{"formula": "one Hf atom on free-standing monolayer 1H-NbS2 with two S vacancies, one in each face and as close as they can be", "xc": "r2SCAN+rVV10 on rev-vdW-DF2 geometries", "remark": "not checked against measurements; noisy, as this method makes the sheet falsely magnetic", "activation energy for penetration of the sheet from the site where it lands [eV]": 1.74}
{"formula": "protonolysis reaction Ni(NH2)Cl(g) + NH3(g) → Ni(NH2)2(g) + HCl(g)", "xc": "collision-limit rate theory on CCSD(T)//ωB97X-D3(BJ)", "remark": "the same calculation in ωB97M-V missed its lab check on rates; no saddle was found, and the real rate may be far lower; a large T1 diagnostic", "upper-bound log₁₀[k_∞(100 °C)/(cm³ molec⁻¹ s⁻¹)]": -23.7, "upper-bound log₁₀[k_∞(200 °C)/(cm³ molec⁻¹ s⁻¹)]": -20.6, "upper-bound log₁₀[k_∞(300 °C)/(cm³ molec⁻¹ s⁻¹)]": -18.7, "upper-bound log₁₀[k_∞(400 °C)/(cm³ molec⁻¹ s⁻¹)]": -17.2}
{"formula": "HfO2-on-SiO2 dielectric stack on the (001) surface of silicon", "case": "O atom (bonded to 3 Hf at 2.01 to 2.21 Å; 0.3 Å from the defect's centre; 3.2 Å into the amorphous HfO2 from the SiO2/HfO2 interface nearest the channel's upper face) at an O vacancy (charge +2; 3.5 Å into the amorphous HfO2 from the SiO2/HfO2 interface nearest the channel's upper face) in a stack", "xc": "PBEsol ΔSCF on HSE06 geometries", "remark": "atoms' shifts narrowly missed their lab check; one small model of the interface; atoms move off their sites; the defect has rebonded away from its first site; a final state kept from drawing electrons into an empty level; includes this model's interface dipole", "O 1s core-level shift (CLS) referenced to the mean binding energy within the a-SiO2 on the channel's upper side in the absence of the defect [eV]": -1.02, "ΔE_IS(O 1s) relative to the mean line in defect-free amorphous SiO2 on the channel's upper face [eV]": 0.28, "final-state contribution to the O 1s core-level shift, referenced to the mean line in the defect-free amorphous SiO2 on the channel's upper face [eV]": -1.30}
{"formula": "chlorinated monoclinic HfO2(-111) with 2.3 terminal and 6.9 bridging Cl per nm²", "case": "one impact of a neutral 15 eV Ar atom, polar angle 0°, aim offset 0.1 Å from the middle of the largest open gap between the top atoms, incoming line 0.14 Å from O (0.6 Å below top) and 1.89 Å from Hf (0.1 Å below top), 0 K substrate", "xc": "r2SCAN molecular dynamics", "remark": "one trajectory, not a mean", "largest depth attained by Ar along the inward normal from the uppermost host atom (negative above it) [Å]": -0.86, "r_min(projectile–Cl) over the trajectory [Å]": 2.34, "r_min(projectile–Hf) over the trajectory [Å]": 2.13, "r_min(projectile–O) over the trajectory [Å]": 1.97}
{"formula": "a-InGaO (In:Ga = 1:5)", "case": "O atom (bonded to 3 Ga; 3.27 Å from the defect) at interstitial H (charge +1; as a hydroxyl; nearest metals Ga at 2.4 Å, Ga at 2.5 Å, In at 2.5 Å, Ga at 2.7 Å and Ga at 3.3 Å)", "xc": "LAK on r2SCAN geometries", "remark": "such values missed their lab check; a learned potential made the glass", "C_Q (e²qQ/h) of ¹⁷O [MHz]": 5.53}
{"formula": "2H-aluminum nitride", "case": "Be_Al-Zn_Al, lowest-energy configuration for each charge state", "xc": "r2SCAN meta-GGA", "remark": "the pair may not be bound; not checked against measurements", "transition level ε(−/2−) measured from the VBM [eV]": 1.34, "pressure coefficient of ε(-1/-2) − E_V [meV/GPa]": 7, "shift per unit pressure of the (-1/-2) trap depth measured from the conduction band edge, E_C − E_T [meV/GPa]": 36}
{"formula": "the reaction N2H4* → 2 NH2* on Rh(211) precovered with 9.4 NH per nm²", "case": "1.07 nm² cell", "xc": "RPBE//rev-vdW-DF2", "remark": "the barrier may be too high, as the path starts above the reactants' lowest state; the layer rearranges into a higher form than its reference, and a lower one may exist", "intrinsic activation energy of the surface step, from the adsorbed reactant [eV]": 1.12, "activation barrier for the back reaction starting from separately adsorbed products [eV]": 2.07, "coverage-induced shift of the transition-state energy from its clean-surface value, both relative to the gas phase [eV]": 1.76}
{"formula": "clean Si(001)-(2×1) surface", "case": "gain peak (mostly the Si-H stretch of SiH2 bonded to Cl and Ge; the higher in wavenumber of 2 such) in the infrared difference spectrum (after less before, reacting groups only, field normal to the surface, 20 cm-1 line width) of the step SiH3Cl(g) → SiH2Cl* + H* (at the two atoms of one dimer (bare Si and bare Ge)), cell area 2.4 nm²", "xc": "r2SCAN+rVV10", "remark": "the product may have lower forms", "harmonic frequency [cm⁻¹]": 2231}
{"formula": "a-InGaO (In:Ga = 1:2)", "case": "O atom (bonded to 3 Ga at 1.83 to 1.93 Å), defect-free quenched configuration #3", "xc": "r2SCAN with semicore states", "remark": "such values missed their lab check; a learned potential made the glass", "C_Q (e²qQ/h) of ¹⁷O [MHz]": 6.42}
{"formula": "reaction Zr(N(CH3)2)3Cp(g) + 3 SiH2I2(g) → ZrSi2(s) + CpH(g) + SiI4(g) + 3 CH3NCH2(g) + 3 H2(g) + 2 HI(g)", "xc": "rev-vdW-DF2", "remark": "this method missed its lab check, putting depositions too far uphill", "reaction energy without zero-point or thermal corrections [eV]": 5.07, "reaction Gibbs energy at 200 °C with all gaseous species at partial pressures of 1 bar [eV]": 0.81, "reaction Gibbs energy at 300 °C with all gaseous species at partial pressures of 1 bar [eV]": 0.05, "reaction Gibbs energy at 400 °C with all gaseous species at partial pressures of 1 bar [eV]": -0.71}
{"formula": "V_O defect in the interface region of a-Y2O3 on a-SiO2", "case": "at a depth of 1.3 Å in amorphous Y2O3 from interface 1, 4-fold coordinated by Y", "xc": "TASK", "remark": "one site in one model; the same calculation in HSE06 missed its lab check", "+1/0 CTL referenced to the VBM of amorphous Y2O3 [eV]": 3.83}
{"formula": "a-InZnO (In:Zn = 1:2)", "case": "Zn atom (bonded to 5 O; to 4 O without the defect; 2.23 Å from the defect) at interstitial H (charge -1; as a hydroxyl; nearest metals Zn at 2.2 Å, Zn at 2.4 Å, Zn at 2.5 Å, In at 2.7 Å and In at 2.7 Å)", "xc": "HSE06 on r2SCAN geometries", "remark": "such values missed their lab check; a learned potential made the glass; metals trap two of the electrons, and in HSE06 such forms are almost never as stable as charge +1; includes a lasting rearrangement of the glass", "⁶⁷Zn NMR quadrupolar coupling parameter C_Q [MHz]": 20.9}
{"formula": "clean niobium (110) surface", "case": "ordered monolayer of the carboxylic acid C9H18O2 (R-COOH → RCOO* + ½ H2, R = octyl), 1-molecule cell, 4.34 molecules/nm²", "xc": "BEEF-vdW on rev-vdW-DF2 geometries", "remark": "not checked against measurements", "substrate work function before coating [eV]": 4.68}
{"formula": "a-TiSi2O6", "case": "one Cl2 molecule, at one cell's bottleneck, in a ring of 4 Ti, 5 Si and 9 O atoms, centred 2.2 Å from the nearest atom of the undisturbed glass, closest contact Cl to O 2.61 Å", "xc": "rev-vdW-DF2 on r2SCAN+rVV10 geometries", "remark": "not checked against measurements; a learned potential made the glass; bonds of the glass change; for the intact gas, which may also react with the glass; counted from a lower form of the glass; a lower path may be missing", "activation energy of permeability (peak of the lowest-barrier path across the glass, gas-phase reference) [eV]": 2.23, "percolation barrier for diffusion through the glass, measured from the deepest site [eV]": 2.12}
{"formula": "the reaction Hf(NH3)Cp2* → HfCp2* + NH3* on Hf/N-terminated HfN(100)", "xc": "RPBE//rev-vdW-DF2", "remark": "this method puts whole depositions too far uphill", "reaction energy E_rxn, non-interacting separate adsorbates [eV]": -0.74}
{"formula": "amorphous In-Ga-Zn oxide (In:Ga:Zn = 2:3:1)", "case": "O atom (neighbours In at 2.17 Å (which has 5 O), In at 2.21 Å (6 O), In at 2.21 Å (5 O), In at 2.23 Å (6 O)), defect-free, quenched sample 7, 1 eV broadening, energy scale calibrated to ZnO's measured peak", "xc": "LAK with a full core hole on r2SCAN geometries", "remark": "not checked against measurements; a learned potential made the glass", "O K-edge absorption intensity at the top of peak 1 of 3 (as a cross section) [Mb]": 1.19, "O K-edge XANES peak height (absolute cross section, 2nd of 3 peaks) [Mb]": 0.56, "O K-edge absorption cross section at the 3rd of 3 peaks [Mb]": 0.71}
{"formula": "AlH(CH3)2 adsorbed on the I-precovered (5.2 nm⁻²), Al/Sc-terminated Al3Sc(111) surface", "case": "surface cell area 1.16 nm²", "xc": "RPBE//rev-vdW-DF2", "remark": "the same calculation in rev-vdW-DF2 missed its lab check on clean surfaces; an adsorbed state may be short-lived", "adsorption energy, with more negative values meaning stronger binding [eV]": -0.20}
{"formula": "2H-MoTe2 (P63/mmc) containing 1.6×10²¹ cm⁻³ substitutional As_Te defects (6.25% of Te sites)", "case": "layered bulk crystal, periodic neutral dopants, pristine r2SCAN+rVV10 cell, no SOC", "xc": "LAK on r2SCAN+rVV10 geometries", "remark": "not checked against measurements", "computed bandgap of the undoped material [eV]": 0.942}
{"formula": "titanium diboride", "sg": "P6/mmm, #191", "case": "Zn diffusion via vacancies, substitutional on the Ti site, paired with a Ti vacancy, chemical potentials limited by the elemental phases or spontaneous vacancy formation, competing compounds neglected", "xc": "optB86b-vdW on r2SCAN geometries", "remark": "the same calculation in r2SCAN missed its lab check; may not be converged with the cell's size; an upper bound; diffusion in real samples may be far faster", "Ti-rich activation energy for diffusion via equilibrium vacancies [eV]": 10.36, "B-rich activation energy for diffusion via equilibrium vacancies [eV]": 7.07}
{"formula": "protonolysis reaction In(CH3)(NH2)2(g) + NH3(g) → In(NH2)3(g) + CH4(g)", "xc": "ωB97X-D3(BJ)", "reacting In-C bond length in reactant 1 [Å]": 2.13, "In–C Mayer bond order in the first reactant (reacting bond)": 1.06, "q(In) (Hirshfeld, reactant 1) [e]": 0.65, "r(H-N) for the reacting bond of reactant 2 [Å]": 1.01, "Mayer's bond order for the reacting hydrogen-nitrogen bond in the second-listed reactant": 1.00}
{"formula": "wurtzite GaN with Zn on 16.7% of the cation sites and Ge on 16.7% of the cation sites", "case": "stress-free, one quasi-random Ga32Zn8Ge8N48 cell, uniform polarization reversal through the layered hexagonal structure", "xc": "GGA-PBEsol", "remark": "not checked against measurements", "polarization switching barrier [meV per formula unit]": 433.5, "energy of the switched state relative to the initial state, with the dopant sites unchanged [meV per formula unit]": 0.4, "switched charge density along c divided by two (P_s) [μC cm⁻²]": 134.1}
{"formula": "gas-phase ligand exchange between HfF4 and SiCl4 to form HfClF3 and SiCl3F", "xc": "transition-state theory with Eckart tunneling on PW6B95-D3(BJ)//ωB97X-D3(BJ)", "remark": "not checked against measurements; part of the path wasn't followed, so the barrier may be higher", "log₁₀ of the second-order rate constant (cm³ molecule⁻¹ s⁻¹) in the infinite-pressure limit at 100 °C": -20.1, "log₁₀ of the second-order rate constant (cm³ molecule⁻¹ s⁻¹) in the infinite-pressure limit at 200 °C": -18.9, "log₁₀ of the second-order rate constant (cm³ molecule⁻¹ s⁻¹) in the infinite-pressure limit at 300 °C": -18.1, "log₁₀ of the second-order rate constant (cm³ molecule⁻¹ s⁻¹) in the infinite-pressure limit at 400 °C": -17.6}
{"formula": "a shorted capacitor of wurtzite Zn0.67Mg0.33O (0001) between B-ended TiB2(0001) electrodes", "case": "8 cation planes thick, ordered alloy with zigzag chains of the rarer cation, AlB2-type TiB2 strained to fit the film, abrupt single-domain model", "xc": "r2SCAN+rVV10", "remark": "not checked against measurements; the electrode is strained by up to 7.3%; an electrode reconstructed; carriers spilled into the film in r2SCAN+rVV10, so barriers and fields reflect a pinned band edge, not the interface", "internal electric field along the film normal (positive along the polarization) [MV/cm]": 13.0}
{"formula": "monolayer of MoS2, then modified (S replaced by 2 O: 2.9 per nm²)", "case": "recoil ejection of SO2 from the surface, kick along the outward normal to the group SO2 as a whole with ligands that it shared with its neighbours, which has 1 S-O and 1 O-Mo bonds to the surface and whose S lies 0.87 Å below the highest atom, 1.40 nm² cell at 0 K", "xc": "r2SCAN molecular dynamics", "remark": "not checked against measurements", "residual outward E_trans of escaped SO2 (est., E_recoil = 2.719 eV) [eV]": 0.27, "residual outward E_trans of escaped SO2 (est., E_recoil = 4.531 eV) [eV]": 1.89}